DFT results

1. LuHCl (R-3m, #166), r2SCAN structure: r2SCAN + Boltzmann transport with a constant mean free path (remark: this method missed its lab check; without dispersion, so weakly bound layers or chains may lie too far apart; so anisotropic that a polycrystal's value can lie far from the mean; numerically unsure, as it hardly conducts in one direction) apparent Hall density at T = 295 K based on the magnitude of the average RH 0.101 ×10²² cm⁻³
2. NbTe4 (P4/mcc, #124), r2SCAN structure: LAK + Boltzmann transport with a constant mean free path (remark: the same calculation in r2SCAN missed its lab check; without dispersion, so weakly bound layers or chains may lie too far apart; so anisotropic that a polycrystal's value can lie far from the mean) apparent Hall density at T = 295 K based on the magnitude of the average RH 0.411 ×10²² cm⁻³, Hall mobility per nanometre of carrier mean free path (T = 295 K) 3.58 cm² V⁻¹ s⁻¹
3. SrRu4Sb12 (Im-3), r2SCAN structure: LAK + Boltzmann transport with a constant mean free path (remark: the same calculation in r2SCAN missed its lab check; may not be converged) apparent Hall density at T = 295 K based on the magnitude of the average RH 0.604 ×10²² cm⁻³, Hall mobility per nanometre of carrier mean free path (T = 295 K) 1.87 cm² V⁻¹ s⁻¹
4. YAl2Si2 (P-3m1, #164), r2SCAN structure: r2SCAN + Boltzmann transport with a constant mean free path (remark: this method missed its lab check; so anisotropic that a polycrystal's value can lie far from the mean) apparent Hall density at T = 295 K based on the magnitude of the average RH 1.05 ×10²² cm⁻³, Hall mobility per nanometre of carrier mean free path (T = 295 K) 3.37 cm² V⁻¹ s⁻¹
5. NiAs-type AuSn, r2SCAN structure: PBEsol + Boltzmann transport with a constant mean free path (remark: the same calculation in r2SCAN missed its lab check) apparent Hall density at T = 295 K based on the magnitude of the average RH 3.98 ×10²² cm⁻³, Hall mobility per nanometre of carrier mean free path (T = 295 K) 1.42 cm² V⁻¹ s⁻¹
6. D88 Zr5Si3, r2SCAN structure: LAK + Boltzmann transport with a constant mean free path (remark: the same calculation in r2SCAN missed its lab check) apparent Hall density at T = 295 K based on the magnitude of the average RH 12.5 ×10²² cm⁻³, Hall mobility per nanometre of carrier mean free path (T = 295 K) 0.191 cm² V⁻¹ s⁻¹
7. Sr2Rh5B4 (Fmmm, #69), r2SCAN structure, axes a < b < c: r2SCAN+SOC + Boltzmann transport with a constant mean free path (remark: the same calculation in r2SCAN missed its lab check) apparent Hall density at T = 295 K based on the magnitude of the average RH 1.39 ×10²² cm⁻³, Hall mobility per nanometre of carrier mean free path (T = 295 K) 2.30 cm² V⁻¹ s⁻¹
8. Sc2Pt (Pnma), r2SCAN structure, axes b < a < c: HSE06 + Boltzmann transport with a constant mean free path (remark: the same calculation in r2SCAN missed its lab check; so anisotropic that a polycrystal's value can lie far from the mean) apparent Hall density at T = 295 K based on the magnitude of the average RH 7.53 ×10²² cm⁻³, Hall mobility per nanometre of carrier mean free path (T = 295 K) 0.358 cm² V⁻¹ s⁻¹
9. TiP2 (Pnma), r2SCAN structure, axes b < a < c: LAK + Boltzmann transport with a constant mean free path (remark: the same calculation in r2SCAN missed its lab check; so anisotropic that a polycrystal's value can lie far from the mean) apparent Hall density at T = 295 K based on the magnitude of the average RH 0.503 ×10²² cm⁻³, Hall mobility per nanometre of carrier mean free path (T = 295 K) 2.98 cm² V⁻¹ s⁻¹
10. Pd5HgAs (P4/mmm), r2SCAN structure: HSE06 + Boltzmann transport with a constant mean free path (remark: the same calculation in r2SCAN missed its lab check) apparent Hall density at T = 295 K based on the magnitude of the average RH 2.53 ×10²² cm⁻³, Hall mobility per nanometre of carrier mean free path (T = 295 K) 1.72 cm² V⁻¹ s⁻¹
11. ZrRhGa (P-62m), r2SCAN structure: r2SCAN+SOC + Boltzmann transport with a constant mean free path (remark: the same calculation in r2SCAN missed its lab check; so anisotropic that a polycrystal's value can lie far from the mean) apparent Hall density at T = 295 K based on the magnitude of the average RH 6.54 ×10²² cm⁻³, Hall mobility per nanometre of carrier mean free path (T = 295 K) 0.524 cm² V⁻¹ s⁻¹
12. BaPdSi (P213, #198), r2SCAN structure: LAK + Boltzmann transport with a constant mean free path (remark: the same calculation in r2SCAN missed its lab check) apparent Hall density at T = 295 K based on the magnitude of the average RH 0.414 ×10²² cm⁻³, Hall mobility per nanometre of carrier mean free path (T = 295 K) 3.24 cm² V⁻¹ s⁻¹
13. D019 WIr3, r2SCAN structure: PBEsol + Boltzmann transport with a constant mean free path (remark: the same calculation in r2SCAN missed its lab check) apparent Hall density at T = 295 K based on the magnitude of the average RH 11.0 ×10²² cm⁻³, Hall mobility per nanometre of carrier mean free path (T = 295 K) 0.552 cm² V⁻¹ s⁻¹
14. antiperovskite Ti3InC (Pm-3m), r2SCAN structure: PBEsol + Boltzmann transport with a constant mean free path (remark: the same calculation in r2SCAN missed its lab check) apparent Hall density at T = 295 K based on the magnitude of the average RH 2.89 ×10²² cm⁻³, Hall mobility per nanometre of carrier mean free path (T = 295 K) 1.31 cm² V⁻¹ s⁻¹
15. Pt2In3 (P-3m1), r2SCAN structure: r2SCAN+SOC + Boltzmann transport with a constant mean free path (remark: the same calculation in r2SCAN missed its lab check) apparent Hall density at T = 295 K based on the magnitude of the average RH 1.18 ×10²² cm⁻³, Hall mobility per nanometre of carrier mean free path (T = 295 K) 2.74 cm² V⁻¹ s⁻¹
16. B2 LuHg, r2SCAN structure: PBEsol + Boltzmann transport with a constant mean free path (remark: the same calculation in r2SCAN missed its lab check) apparent Hall density at T = 295 K based on the magnitude of the average RH 5.81 ×10²² cm⁻³, Hall mobility per nanometre of carrier mean free path (T = 295 K) 0.895 cm² V⁻¹ s⁻¹